| Formula | Space group | Method | Remark | Heat of formation [eV atom⁻¹] |
|---|---|---|---|---|
| Al2Cr3Ti | #123 | DFT-r2SCAN | doubtful | -0.10 |